At the DFT (PBEsol) level, Ti at the Tm position in TmH3 [P63/mmc, No. 194] (1 of 6 replaced) shows an a of 3.486 Å, a unit cell dimension c of 6.290 Å, a mean dopant-site bond length (CN = 11) of 1.973 Å and an atomic volume change ΔΩ/Ω_0 of -5.898 %. According to r2SCAN+D3(BJ), Te at the Se position (next to 2 Al and 1 As) in AlAsSe3 [C2/m, No. 12] (1 of 18 replaced) (remark: doubtful) has an a of 17.11 Å. According to r2SCAN meta-GGA, Br at the S position (site 2 of 2) in Pb4S3Te [Cmmm, No. 65] (1 of 12 replaced) has an a of 8.729 Å, a lattice parameter b of 12.31 Å, a unit cell dimension c of 4.338 Å, a mean dopant-site bond length (CN = 6) of 3.142 Å and an atomic volume change ΔΩ/Ω_0 of 1.591 %. At the r2SCAN meta-GGA level, P at the Si position in gamma-Ni2SiO4 (1 of 8 replaced) shows an a of 8.049 Å, a mean dopant-site bond length (CN = 4) of 1.556 Å and an atomic volume change ΔΩ/Ω_0 of 0.273 %. At the HSE06 hybrid DFT level, Rb2VCl3F [Immm] (remark: not the ground state) shows an a of 4.228 Å, a lattice parameter b of 5.100 Å, a unit cell dimension c of 16.70 Å, a density of 3.203 g/cc, a ⟨d_NN⟩ of 2.616 Å and a minimum distance between any two atoms of 2.114 Å. According to r2SCAN+D3(BJ), Ti at the In position (site 2 of 2) in ε-InSe (1 of 16 replaced) has an a of 4.015 Å, a unit cell dimension c of 16.88 Å, a mean dopant-site bond length (CN = 4) of 2.560 Å and an atomic volume change ΔΩ/Ω_0 of -0.413 %. At the DFT (PBEsol) level, Si at the As position (site 1 of 2) in CaAsSe3 [P1, No. 1] (1 of 6 replaced) shows an a of 5.744 Å, a lattice parameter b of 5.839 Å, a unit cell dimension c of 8.123 Å, a mean dopant-site bond length (CN = 3) of 2.323 Å and an atomic volume change ΔΩ/Ω_0 of 0.633 %. According to r2SCAN meta-GGA, Co substituting for Al (6-fold site) in Pt2Al3 [P-3m1] (1 in 18) has an a of 4.202 Å, a unit cell dimension c of 5.201 Å, a mean dopant-site bond length (CN = 6) of 2.582 Å and an atomic volume change ΔΩ/Ω_0 of -0.165 %.